optB86b-vdW gives an antiparallel bilayer of WSi2N4 on MoSi2N4 in AbBcBbA CbBaBbC stacking (stacking written from the bottom layer up, anion sites capitalized, lattice mismatch fully accommodated by strain) (remark: not checked against measurements; sensitive to the choice of valence shells) an energy relative to AbBcBbA BaAcAaB stacking of 38.40 meV per unit cell and an interlayer spacing d (between the facing atomic planes) of 3.111 Å.
r2SCAN+rVV10 gives an antiparallel bilayer of WSi2N4 with its upper layer shifted 5/6 of the cell's long diagonal from AbBcBbA AcCbCcA stacking (sites lettered from the bottom, anions in capitals, AbBcBbA BaAcAaB is at 1/3) (remark: not checked against measurements) an energy relative to AbBcBbA BaAcAaB stacking of 60.94 meV per unit cell and an interlayer spacing d (between the facing atomic planes) of 3.282 Å.
HSE06-D3(BJ) on r2SCAN+rVV10 geometries predicts that an antiparallel bilayer of MoSi2N4 in AbBcBbA AcCbCcA stacking (stacking listed bottom to top, anions in uppercase) (remark: not checked against measurements; sensitive to the layer spacing, which this method didn't relax) has an energy relative to AbBcBbA BaAcAaB stacking of 111.73 meV per unit cell.